According to PET-MAD-S 1.6 (machine-learned potential), the (11-20) surface of Ga2Al3As5 (Cm) (4.0 Å film) has a γ_surf of 0.64 J/m2.
When LiF (Fm-3m) is measured, the surface energy is 0.34 J/m² (single crystal, solid-vapour). According to DFT (PBEsol), the (110) surface of LiF (Fm-3m) (9.9 Å film) has a γ_surf of 0.83 J/m2.
At the DFT (PBEsol) level, a (0001)-oriented surface of In2S3 (R-3c, no. 167) (5.9 Å film) shows a γ_surf of 0.34 J/m2.
At the PET-MAD-S 1.6 (machine-learned potential) level, a (11-20)-oriented surface of ordered Ga0.8Al0.2Sb (R3m, no. 160) (6.5 Å film) shows a γ_surf of 0.61 J/m2.
According to PET-OMat-S (machine-learned potential), a (100)-oriented surface of CoTiSi (Pnma, no. 62) (9.1 Å film) has a γ_surf of 2.55 J/m2.
At the RPBE level, a (111)-oriented surface of cubic Mg2Si (11.0 Å film) (remark: doubtful: it includes the strain energy of another functional's geometry) shows a γ_surf of 0.54 J/m2.
At the SevenNet-l3i5 (machine-learned potential) level, a (0001)-oriented surface of C40 TaSi2 (P6422, no. 181) (10.9 Å film) shows a γ_surf of 1.70 J/m2.
According to rigid-ion Morse (force field), the (11-20) surface of 2H-ScCuO2 (P63/mmc) (4.8 Å film) has a γ_surf of 1.21 J/m2.
According to EAM (force field), a (11-20)-oriented surface of Al3Ni (R-3m, no. 166) (4.2 Å film) has a γ_surf of 1.37 J/m2.
As measured, SrF2 (fluorite, Fm-3m) has a surface energy of 0.356 J/m² (controlled cleavage). According to DFT-LDA, a (110)-oriented surface of fluorite SrF2 (12.0 Å film) has a γ_surf of 0.71 J/m2.
According to SevenNet-0 (machine-learned potential), the (001) surface of Rh2Al9 (P21/c) (4.3 Å film) has a γ_surf of 1.29 J/m2.
At the DFT (PBEsol) level, the (11-20) surface of alpha-LiAlO2 (R-3m) (8.4 Å film) shows a γ_surf of 2.18 J/m2.
According to DFT (r2SCAN), the (110) surface of AlN (F-43m) (6.2 Å film) has a γ_surf of 2.52 J/m2.
According to DFT-LDA, the (010) surface of Zr3CN2 (Immm) (6.9 Å film) (remark: doubtful: it includes the strain energy of another functional's geometry) has a γ_surf of 1.91 J/m2.
At the PET-OMat-S+D3(BJ) (machine-learned potential) level, a (001)-oriented surface of Ag2CO3 (P21/m, no. 11) (14.8 Å film) shows a γ_surf of 0.63 J/m2.
According to PET-MAD-S 1.6 (machine-learned potential), the (010) surface of Ti2SiGe (C2/m) (5.5 Å film) has a γ_surf of 1.74 J/m2.
At the DFT (PBEsol) level, a (10-10)-oriented surface of Al6SbP2As3 (P31m, no. 157) (6.0 Å film) shows a γ_surf of 0.82 J/m2.
According to DFT (PBE), the (100) surface of TeSe (C2) (22.3 Å film) (remark: doubtful: it includes the strain energy of another functional's geometry) has a γ_surf of 0.57 J/m2.
According to DFT (PBEsol), a (001)-oriented surface of SrCsBr3 (Pnma, no. 62) (4.0 Å film) has a γ_surf of 0.22 J/m2.
At the PET-OMAD-S (machine-learned potential) level, a (001)-oriented surface of Nb2TaC3 (Immm, no. 71) (19.0 Å film) shows a γ_surf of 3.14 J/m2.
According to DFT (r2SCAN), the (110) surface of MgCdSe2 (I-42d) (4.2 Å film) (remark: doubtful: it includes the strain energy of another functional's geometry) has a γ_surf of 0.39 J/m2.
At the r²SCAN+D3(BJ)-ATM level, a (001)-oriented surface of B1 ScN (6.8 Å film) shows a γ_surf of 1.58 J/m2.
At the DFT (PBEsol) level, a (001)-oriented surface of B20 MnSi (P213, no. 198) (9.1 Å film) (remark: doubtful: it includes the strain energy of another functional's geometry) shows a γ_surf of 2.43 J/m2.
According to r²SCAN+rVV10, a (11-20)-oriented surface of WTiC2 (R-3m, no. 166) (4.5 Å film) (remark: doubtful: it includes the strain energy of another functional's geometry) has a γ_surf of 3.65 J/m2.